DFT results

## ordered Ga0.875Al0.125As in F-43m, cubic, Ag at the Ga position, ordered alloy, 24g, As×4 at 2.46 Å on average
r2SCAN meta-GGA results
dNN(Ag–As) at q = 0: 2.51 angstrom
displacement of Ag from the lattice site in charge state 0: 0.01 angstrom
dNN(Ag–As) at q = -1: 2.51 angstrom
displacement of Ag from the lattice site in charge state -1: 0.02 angstrom
dNN(Ag–As) at q = -2: 2.50 angstrom
displacement of Ag from the lattice site in charge state -2: 0.04 angstrom